DFT results

At the AM05 level, the point defect Ni_Al^{×} (9-fold site) in trigonal Al5NiLa3 in P31m (27-atom cell, from the pure elements) (remark: doubtful: it includes the strain energy of another functional's geometry) shows a ΔE_f of 0.12 eV. According to r2SCAN, the point defect V_Ge^{×} in hexagonal AlBaGe in P6_3/mmc (48-atom cell, from the pure elements) has a ΔE_f of 2.63 eV. According to PBEsol, the point defect V_O^{×} in orthorhombic Zn2Fe2OTe3 in P222_1 (32-atom cell, from the pure elements) has a ΔE_f of 2.51 eV. According to rev-vdW-DF2, the point defect Ir_Li^{×} in rhombohedral IrLi6KO6 in R-3m (28-atom cell, from the pure elements) (remark: doubtful: it includes the strain energy of another functional's geometry) has a ΔE_f of 5.27 eV.